First-principles data

| Crystal | Space group | Method | Remark | Result |
|---|---|---|---|---|
| NaBrO4·H2O | C2/c | r2SCAN | - | VB1–VB2 splitting 0.00 eV |
| Na3Nd2ErS6 | C2/m | r2SCAN | 4f levels left out | convex hull distance ΔE_hull 6 meV/atom; ρ_calc 4.19 g cm⁻³ |
| NaTl2PaBr8 | P2/m | r2SCAN+rVV10 shifted to the HSE06 gap | - | n(0) 1.98; electronic contribution to the dielectric constant 3.90; real refractive index (589 nm) 2.15; long-wavelength birefringence 0.124; birefringence (λ = 589 nm) 0.199; threshold energy for direct absorption of 1 per micrometer 2.29 eV |
| NbV2B4 | Immm | r2SCAN | - | niobium 4d density of states at the Fermi energy per eV per niobium atom 0.48; vanadium 3d density of states at the Fermi energy per eV per vanadium atom 0.90; boron 2p density of states at the Fermi energy per eV per boron atom 0.063 |
| Ba3Al2Ge3 | Cmcm | r2SCAN | - | ω_p 1.38 eV; rms electron group velocity at E_F 3.40 ×10⁵ m/s; electrical resistivity times electron MFP 92.1 ×10⁻¹⁶ Ω m²; lowest free-carrier plasma energy 0.94 eV; ħω_p (max) 1.94 eV; product of resistivity and electron mean free path along the most favourable axis 48.3 ×10⁻¹⁶ Ω m² |
| Zr2TeSe | P4mm | r2SCAN | - | E_form -1.19 eV/atom |
| Ti2Sn | Pnma | r2SCAN | - | titanium 3d density of states at the Fermi energy per eV per titanium atom 0.72; tin 5s density of states at the Fermi energy per eV per tin atom 0.007; tin 5p density of states at the Fermi energy per eV per tin atom 0.097 |
| V2ZnC | R3m | r2SCAN | - | Re ε_r at 633 nm wavelength 3.3; imaginary relative permittivity (2nk) at 633 nm 20 |